compound  space group  system  theory  remark  result
PF3-precovered Rh(111) (3.0 PF3 per nm²) with adsorbed N2H4  -  1.01 nm² surface supercell  rev-vdW-DF2  this method missed its lab check on clean surfaces  adsorption energy, with more negative values meaning stronger binding -1.82 eV; change in adsorption energy relative to the clean surface (positive = weaker binding) -0.25 eV
molybdenum  Im-3m, no. 229  decohesion at a (100) layer of silicon atoms substituting for molybdenum, 2.52 Si atoms/nm² (1 per 4 primitive surface cells), charge-neutral supercell, cleaved between atomic layers 1.58 Å apart, Si on the relaxed cleavage surface  r2SCAN  r2SCAN probably overstates the clean faces' magnetism  E_vac − EF (of the face with Si) 3.70 eV
an O vacancy with added H near the interface of amorphous ZrO2 on amorphous Al2O3  -  1.8 Å into the amorphous ZrO2 from interface 1  HSE06  one site in one model  net spin magnetic moment in charge state +1 0.00 μ_B; nearest-neighbor distance of the H atom, to Zr, charge state +1 1.992 angstrom; IAO charge on the hydrogen atom (q = +1) -0.32 e
zincblende SiGe  -  point defect Mn_Si, an ordered alloy, charge +1, spin 1, about Td symmetry, nucleus: Ge with 4 Si at 2.40 to 2.41 Å, 6.07 Å from the atom with the most spin, mean of 12 alike  DD-PBE0 on HSE06 geometries  may be spin-contaminated  spin density integrated over the atom's Voronoi cell -0.019 electrons
initially unpassivated palladium (111) surface with bromine adsorbed to an areal density of 3.8 atoms/nm²  -  reaction Br(g) → Br(surface), surface unit cell of 0.79 nm²  rev-vdW-DF2//r2SCAN+rVV10  r2SCAN+rVV10 missed its lab check; its electronic state is in doubt; r2SCAN+rVV10's magnetism here may be an artefact  mean ΔE_rxn from zero up to this coverage -3.08 eV
4H-silicon carbide  -  point defect Cl_C, polytype 4H, site C_h, q = -1, N_def = 1E20 cm^-3, carrier scattering excluded  HSE06 (partly with r2SCAN force constants) + T-matrix and Boltzmann transport  the same calculation in r2SCAN missed its lab check on dopants that give free carriers; the defect's scattering is probably a little low; from a small supercell, whose images affect the defect strongly  phonon thermal conductivity normal to the c-axis at 300 K 238 W/(m K); lattice contribution to the thermal conductivity in the c direction at 300 K 204 W/(m K)
Zr in place of one Co atom in the top plane of the ferromagnetic Co(0001) surface  -  -  r2SCAN+rVV10 on rescaled rev-vdW-DF2 geometries  the same calculation in rev-vdW-DF2 missed its lab check on pure metals  energy to replace one cobalt atom with zirconium, using solid zirconium and ferromagnetic solid cobalt as reservoirs -0.38 eV; E_segr from a like site at 4.0 Å depth to this site (negative if exothermic) -1.14 eV
Si–O bond-breaking reaction of the OH⁻ anion with the gallium silicate cluster SiF3-OGa(OH)2(H2O) in water  -  3 added explicit waters, c(etchant) = 1 mol/L, along the associative path  ωB97M-V/C-PCM//B3LYP-D4  this method missed its lab check; the vibrations don't confirm a saddle; the metal has fewer neighbors than in many solids, so may react far more easily than its film; the metal may hold too few waters; forms with a further bridge, which can be much lower, were left out  Gibbs free energy of activation ΔG‡ at 25 °C for the greatest climb from the reactants or any previously reached minimum 34.4 kJ/mol; log10 of the Eyring rate constant per bond (s⁻¹) at 25 °C and 1 M etchant 6.8
Ge(111), with one H on each top Ge atom  -  etch step (*Ge)2GeCl2 + Cl(g) → (*Ge)GeCl3 + *Ge• (Cl• breaking the Ge-Ge back bond; once the site has reacted with 1 HCl), 1.25 nm² cell  RPBE//r2SCAN+rVV10  not checked against measurements; its electronic state is in doubt; without the halogen atom's spin-orbit coupling  ΔE_rxn (separated reactants → product) -1.68 eV
bond scission SiH2I2* → SiHI2* + H* on Ru/Si-terminated CsCl-structure RuSi(110) bearing 6.2 coadsorbed CO per nm²  -  0.97 nm² surface supercell  harmonic transition-state theory on RPBE//rev-vdW-DF2  it may split as it lands; the reactant is unbound in this method, so this means little  log10(kf/s⁻¹) at 200 °C 7.0; log10(kf/s⁻¹) at 300 °C 8.1; log10(kf/s⁻¹) at 400 °C 8.8
HF* → F* + H* elementary step on the (112) facet of tetragonal MoSi2 (Si termination, 16.9 F/nm² precoverage)  -  1.24 nm² surface supercell  optB88-vdW//rev-vdW-DF2  the same calculation in rev-vdW-DF2 missed its lab check on clean surfaces' barriers; the surface itself rearranges; the layer has a lower arrangement that the search missed; the barrier may be too high, as the path starts above the reactants' lowest state; the layer rearranges into a higher form than its reference, and a lower one may exist; may include a further rebuilding of the surface  forward barrier Ea,fwd, referenced to the adsorbed reactant 1.17 eV
vitreous Ta3N5  -  reaction Ta-N + H2S → Ta-SH + H-N of one molecule with one Ta-N bond, at one 1.94 Å bond selected for low product energy, attacked Ta coordinated by 5 N, leaving N by 3 Ta, Ta–N–Ta angles of 100° and 102° to the breaking bond  r2SCAN+rVV10  a learned potential made the glass; other bonds change too; the molecule falls apart with no barrier; the attacked bond doesn't fully break  ZPE(products) − ZPE(free reactant molecule) − ZPE(empty glass) 0.17 eV
gaseous LuCl  -  name: lutetium monochloride  binary-encounter-Bethe (BEB) theory on G0W0 levels//ωB97X-D3(BJ)  not checked against measurements  rate coefficient for ionization by electron impact (Maxwell–Boltzmann distribution, k_BT_e = 2 eV) 1.2e-15 m³/s; rate coefficient for ionization by electron impact (Maxwell–Boltzmann distribution, k_BT_e = 3 eV) 5.7e-15 m³/s; rate coefficient for ionization by electron impact (Maxwell–Boltzmann distribution, k_BT_e = 5 eV) 2.4e-14 m³/s; rate coefficient for ionization by electron impact (Maxwell–Boltzmann distribution, k_BT_e = 10 eV) 8.6e-14 m³/s
conversion of adsorbed C2H4 and adsorbed oxygen into adsorbed CH2CH and adsorbed OH on Ir(100)  -  -  harmonic transition-state theory on r2SCAN+rVV10//rev-vdW-DF2  the same calculation in rev-vdW-DF2 missed its lab check on barriers  log10 of the forward reaction rate per site in s⁻¹ at unit coverages and 200 °C 4.1; log10 of the forward reaction rate per site in s⁻¹ at unit coverages and 300 °C 5.5; log10 of the forward reaction rate per site in s⁻¹ at unit coverages and 400 °C 6.5; log10 of the reverse reaction rate per site in s⁻¹ at unit coverages and 300 °C 0.1
cubic yttrium oxide  -  point defect Zn_Y, charge +2, spin 3/2, on the Y site with 6 O at a mean 2.28 Å, about C3 symmetry, nucleus: O with 3 Y at 2.30 to 2.39 Å, with the most spin, mean of 3 alike  r2SCAN on HSE06 geometries  a lower, rearranged state exists; the ground state is unsure; in a test radical the isotropic part was over 25% off the all-electron value  ¹⁷O Fermi contact term -27.3 MHz; axial component of the ¹⁷O hyperfine tensor, (A∥ − A_iso)/2 -36.5 MHz
Al7BN8  Cm, no. 8  point defect Ta_Al, chemically ordered alloy, 4b site, 4 N neighbors, mean bond length 1.90 Å  r2SCAN with HSE06 band edges  a charge may not be stable; the carriers may be the host's own  q_min (lowest stable charge state) -2 e